Calculated properties

formula & space group & system & theory & result & measured \\
\hline
KLa3Pd2Te3 & P-3m1 & - & r²SCAN+rVV10 & crystallographic density D$_{x}$ 6.08 g cm⁻³; energy relative to competing phases 52 meV per atom; atomisation energy per atom 4.75 eV atom⁻¹; density of states at the Fermi energy 0.26 per eV per atom & - \\
orthorhombic CdVO$_{3}$Cl & Pnma, #62 & - & r²SCAN+rVV10 & crystallographic density D$_{x}$ 4.61 g cm⁻³; energy relative to competing phases 109 meV per atom; atomisation energy per atom 4.69 eV atom⁻¹ & - \\
La2Pt2O5 & P42/m & - & DFT-r2SCAN & crystallographic density D$_{x}$ 9.73 g cm⁻³; energy relative to competing phases -31 meV per atom; atomisation energy per atom 6.09 eV atom⁻¹ & - \\
hexagonal In$_{19}$Se$_{18}$ & P$\bar{6}$m2, #187 & - & r²SCAN+rVV10 & crystallographic density D$_{x}$ 5.05 g cm⁻³; energy relative to competing phases 52 meV per atom; atomisation energy per atom 3.26 eV atom⁻¹; density of states at the Fermi energy 0.18 per eV per atom & - \\
tetragonal Nb$_{5}$C$_{4}$H & I4/m, #87 & - & DFT-r2SCAN & crystallographic density D$_{x}$ 7.68 g cm⁻³; energy relative to competing phases 10 meV per atom; atomisation energy per atom 7.13 eV atom⁻¹; density of states at the Fermi energy 0.30 per eV per atom & - \\
Hf11Nb5N16 & I4mm & no spin & DFT-r2SCAN & crystallographic density D$_{x}$ 12.09 g cm⁻³; atomisation energy per atom 7.29 eV atom⁻¹; density of states at the Fermi energy 0.208 per eV per atom & - \\
tetragonal KVN$_{2}$ & I$\bar{4}$2d, #122 & - & r²SCAN+rVV10 & crystallographic density D$_{x}$ 3.13 g cm⁻³; atomisation energy per atom 4.84 eV atom⁻¹ & - \\
monoclinic GaAl$_{5}$O$_{9}$ & C2/m, #12 & - & DFT-r2SCAN & crystallographic density D$_{x}$ 4.05 g cm⁻³; energy relative to competing phases 16 meV per atom; atomisation energy per atom 6.18 eV atom⁻¹ & - \\
Mg2Cd3TeS4 & I-4m2 & - & r²SCAN+rVV10 & crystallographic density D$_{x}$ 4.16 g cm⁻³; energy relative to competing phases 51 meV per atom; atomisation energy per atom 3.29 eV atom⁻¹ & - \\
HgCd2Te3 & Cmc21 & - & r²SCAN+rVV10 & crystallographic density D$_{x}$ 6.45 g cm⁻³; energy relative to competing phases 8 meV per atom; atomisation energy per atom 2.21 eV atom⁻¹ & - \\
Zn10Ti19O48 & C2 & - & DFT-HSE06 & crystallographic density D$_{x}$ 4.54 g cm⁻³; energy relative to competing phases 60 meV per atom & - \\
triclinic ZnFe$_{5}$O$_{9}$ & P$\bar{1}$, #2 & - & r²SCAN+U & crystallographic density D$_{x}$ 5.34 g cm⁻³; energy relative to competing phases 50 meV per atom; density of states at the Fermi energy 0.13 per eV per atom & - \\
monoclinic Na$_{2}$Si$_{7}$As$_{6}$ & C2/m, #12 & - & r²SCAN+rVV10 & crystallographic density D$_{x}$ 3.30 g cm⁻³; energy relative to competing phases 16 meV per atom; atomisation energy per atom 3.85 eV atom⁻¹ & - \\
Ag2CdSnSe2S2 & P21 & - & r²SCAN+rVV10 & crystallographic density D$_{x}$ 5.39 g cm⁻³; energy relative to competing phases 15 meV per atom; atomisation energy per atom 3.25 eV atom⁻¹ & - \\
tetragonal Ga$_{2}$SiTe & P$\bar{4}$m2, #115 & - & r²SCAN+rVV10 & crystallographic density D$_{x}$ 4.82 g cm⁻³; energy relative to competing phases 40 meV per atom; atomisation energy per atom 3.51 eV atom⁻¹ & - \\
rhombohedral tungsten(VI) oxide (WO$_{3}$) & R3, #146 & - & r²SCAN+U & crystallographic density D$_{x}$ 5.68 g cm⁻³; energy relative to competing phases 29 meV per atom & WO3 (P21/c): density = 7.16 g/cm³ \\
Fr3Ga13As10 & Pm-3 & no spin & r²SCAN+rVV10 & crystallographic density D$_{x}$ 6.08 g cm⁻³; density of states at the Fermi energy 0.035 per eV per atom & - \\
tetragonal Sr$_{4}$Sc$_{13}$Hf$_{6}$In$_{5}$C$_{8}$O$_{4}$ & I4/mmm, #139 & - & DFT-r2SCAN & crystallographic density D$_{x}$ 6.13 g cm⁻³; energy relative to competing phases 107 meV per atom; atomisation energy per atom 5.75 eV atom⁻¹; density of states at the Fermi energy 0.40 per eV per atom & - \\
orthorhombic Sr$_{2}$BeAs$_{2}$ & Ibam, #72 & - & r²SCAN+rVV10 & crystallographic density D$_{x}$ 4.48 g cm⁻³; energy relative to competing phases -58 meV per atom; atomisation energy per atom 3.90 eV atom⁻¹ & - \\
Hf4C3Sb2 & P-3m1 & no spin & DFT-r2SCAN & crystallographic density D$_{x}$ 10.42 g cm⁻³; atomisation energy per atom 6.81 eV atom⁻¹; density of states at the Fermi energy 0.152 per eV per atom & - \\
tetragonal BeAl$_{2}$GeN$_{4}$ & I$\bar{4}$2m, #121 & - & DFT-r2SCAN & crystallographic density D$_{x}$ 4.03 g cm⁻³; energy relative to competing phases 36 meV per atom; atomisation energy per atom 5.41 eV atom⁻¹ & - \\
Mn4SiBi2 & I4/mcm & - & DFT-r2SCAN & crystallographic density D$_{x}$ 8.26 g cm⁻³; energy relative to competing phases 130 meV per atom; atomisation energy per atom 3.21 eV atom⁻¹; density of states at the Fermi energy 0.51 per eV per atom & - \\
tetragonal NaAlSiSe$_{4}$ & I$\bar{4}$, #82 & - & DFT-r2SCAN & crystallographic density D$_{x}$ 3.55 g cm⁻³; energy relative to competing phases 25 meV per atom; atomisation energy per atom 3.70 eV atom⁻¹ & - \\
tetragonal CuAl$_{3}$P$_{2}$Se$_{2}$ & P$\bar{4}$m2, #115 & - & DFT-r2SCAN & crystallographic density D$_{x}$ 3.59 g cm⁻³; energy relative to competing phases 6 meV per atom; atomisation energy per atom 4.06 eV atom⁻¹ & - \\